Calculated properties

According to r²SCAN, cubic ZrNbF$_{6}$ (Fm-3m) (remark: doubtful) has a density of states N(E) averaged over approximately E$_{F}$ ± 0.4 eV of 0.833 states/eV per atom.
According to r²SCAN+D3(BJ), chlorine incorporated on the selenium sublattice (site 1 of 4) in monoclinic MoSeTe (Pm) (1 of 8 replaced) has a density of states N(E) averaged over approximately E$_{F}$ ± 0.4 eV of 0.288 states/eV per atom.
According to PBE+SOC, Ge substituting for Si (next to 2 Hf, 6 Si, 1 Ti and 3 W) in TiW2HfSi4 (Pmm2) (25% Ge) (remark: doubtful: the cells may differ in a second way, such as a distortion that only some of them made, so their differences needn't come from the stated change) has a density of states N(E) averaged over approximately E$_{F}$ ± 0.4 eV of 0.545 states/eV per atom.
At the r²SCAN level, a two-dimensional crystal of tantalum disulfide (TaS$_{2}$) shows a density of states N(E) averaged over approximately E$_{F}$ ± 0.4 eV of 0.447 states/eV per atom.